* niobium aluminum boride NbAlB4 (Immm, no. 71): r²SCAN unscreened Drude plasma frequency ħω_p 5.09 eV, unscreened plasma energy (minimum over polarisation directions) 4.78 eV, energy of the lowest plasmon mode 21.68 eV, opaque-surface solar absorptance α_sol 45 %, luminous transmittance T_lum for a 10 nm thin film 30 %, width of the hyperbolic frequency range 0.00 eV
* intermetallic RhZnAl4 (I41/amd, no. 141): r²SCAN unscreened Drude plasma frequency ħω_p 6.57 eV, energy of the lowest plasmon mode 16.05 eV, −ε_1/ε_2 at 633 nm 1.2, opaque-surface solar absorptance α_sol 28 %, luminous transmittance T_lum for a 10 nm thin film 46 %, width of the hyperbolic frequency range 0.00 eV